When an isolated Cu adatom at an Ni-alloyed A-type step edge on Cu(111) (Ni in alternate edge sites) is calculated with transition-state theory on r²SCAN+rVV10 (remark: this method missed its lab check on barriers; the added element's arrangement is assumed; only a scale, as the barrier is under 3 kT), the rate constant k(25 °C) per path for terrace hops is 1.1e+11 s⁻¹, the rate constant k(100 °C) per path for terrace hops is 2e+11 s⁻¹, the rate constant k(250 °C) per path for terrace hops is 3.9e+11 s⁻¹ and the rate constant k(400 °C) per path for terrace hops is 5.6e+11 s⁻¹.

When a single Au adatom at a close-packed step of Mo(110) is calculated with transition-state theory on r²SCAN+rVV10 (remark: this method missed its lab check on barriers; the slab's magnetism may be an artefact), the rate constant k(25 °C) per path for terrace hops is 1.3e+08 s⁻¹, the rate constant k(100 °C) per path for terrace hops is 7.6e+08 s⁻¹, the rate constant k(250 °C) per path for terrace hops is 5.5e+09 s⁻¹ and the rate constant k(400 °C) per path for terrace hops is 1.6e+10 s⁻¹.

We ran transition-state theory on r²SCAN+rVV10 on a stepped W(110) surface with a single Mo adatom at a close-packed step (remark: this method missed its lab check on barriers; the slab's magnetism may be an artefact) and found that its rate constant k(25 °C) per path for terrace hops is 0.0095 s⁻¹, its rate constant k(100 °C) per path for terrace hops is 7.1 s⁻¹, its rate constant k(250 °C) per path for terrace hops is 14000 s⁻¹ and its rate constant k(400 °C) per path for terrace hops is 890000 s⁻¹.

When an isolated Ir adatom at an Cu-alloyed A-type step edge on Ir(111) (Cu in alternate edge sites) is calculated with transition-state theory on PBEsol with r²SCAN+rVV10's prefactor (remark: the same calculation in r2SCAN+rVV10 missed its lab check on barriers; the added element's arrangement is assumed), the rate constant k(25 °C) per path for terrace hops is 280 s⁻¹, the rate constant k(100 °C) per path for terrace hops is 29000 s⁻¹, the rate constant k(250 °C) per path for terrace hops is 5.7e+06 s⁻¹ and the rate constant k(400 °C) per path for terrace hops is 1.1e+08 s⁻¹.

We ran transition-state theory on r²SCAN+rVV10 with RPBE's prefactor on a single Cu adatom at an A step (with a square microfacet) of fcc Co(111) (remark: this method missed its lab check on barriers; only a scale, as the barrier is under 3 kT) and found that its rate constant k(25 °C) per path for terrace hops is 1.2e+11 s⁻¹, its rate constant k(100 °C) per path for terrace hops is 2.1e+11 s⁻¹, its rate constant k(250 °C) per path for terrace hops is 3.8e+11 s⁻¹ and its rate constant k(400 °C) per path for terrace hops is 5.2e+11 s⁻¹.

We ran transition-state theory on r²SCAN+rVV10 with PBEsol's prefactor on a single Ru adatom at a square-microfaceted A step of Ru(0001) whose edge has Bi in every third site (remark: this method missed its lab check on barriers; the adatom is metastable, as it's lower once it enters or rearranges the surface; functionals disagree on its spin; the slab's magnetism may be an artefact; the added element's arrangement is assumed) and found that its rate constant k(25 °C) per path for terrace hops is 6700 s⁻¹, its rate constant k(100 °C) per path for terrace hops is 370000 s⁻¹, its rate constant k(250 °C) per path for terrace hops is 3.6e+07 s⁻¹ and its rate constant k(400 °C) per path for terrace hops is 4.5e+08 s⁻¹.

When a single Rh adatom at an A step (with a square microfacet), with Bi in every second site of its edge, of Rh(111) is calculated with transition-state theory on RPBE with PBEsol's prefactor (remark: the same calculation in r2SCAN+rVV10 missed its lab check on barriers; the adatom is metastable, as it's lower once it enters or rearranges the surface; the added element's arrangement is assumed; only a scale, as the barrier is under 3 kT), the rate constant k(250 °C) per path for terrace hops is 1.3e+11 s⁻¹ and the rate constant k(400 °C) per path for terrace hops is 2.4e+11 s⁻¹.

We ran transition-state theory on RPBE with r²SCAN+rVV10's prefactor on an isolated Al adatom at an Si-alloyed A-type step edge on Al(111) (Si in alternate edge sites) (remark: the same calculation in r2SCAN+rVV10 missed its lab check on barriers; the adatom is metastable, as it's lower once it enters or rearranges the surface; the added element's arrangement is assumed; only a scale, as the barrier is under 3 kT) and found that its rate constant k(25 °C) per path for terrace hops is 3.9e+11 s⁻¹, its rate constant k(100 °C) per path for terrace hops is 6e+11 s⁻¹, its rate constant k(250 °C) per path for terrace hops is 9.7e+11 s⁻¹ and its rate constant k(400 °C) per path for terrace hops is 1.3e+12 s⁻¹.

When Pt/Pt(111), single adatom at an A-type step is calculated with transition-state theory on RPBE with PBEsol's prefactor (remark: the same calculation in r2SCAN+rVV10 missed its lab check on barriers), the rate constant k(25 °C) per path for terrace hops is 6.5e+07 s⁻¹, the rate constant k(100 °C) per path for terrace hops is 5.2e+08 s⁻¹, the rate constant k(250 °C) per path for terrace hops is 5.4e+09 s⁻¹ and the rate constant k(400 °C) per path for terrace hops is 2e+10 s⁻¹.

When a single Ni adatom at an A step (with a square microfacet) of Ni(111) is calculated with transition-state theory on r²SCAN+rVV10 with RPBE's prefactor (remark: this method missed its lab check on barriers), the rate constant k(25 °C) per path for terrace hops is 1.5e+10 s⁻¹ and the rate constant k(100 °C) per path for terrace hops is 4e+10 s⁻¹.

We ran transition-state theory on r²SCAN+rVV10 with PBEsol's prefactor on a stepped Ta(110) surface with a single Cu adatom at a close-packed step (remark: this method missed its lab check on barriers; the program warned about an electronic state; the slab's magnetism may be an artefact) and found that its rate constant k(25 °C) per path for terrace hops is 3e+06 s⁻¹, its rate constant k(100 °C) per path for terrace hops is 4.1e+07 s⁻¹, its rate constant k(250 °C) per path for terrace hops is 8e+08 s⁻¹ and its rate constant k(400 °C) per path for terrace hops is 4.2e+09 s⁻¹.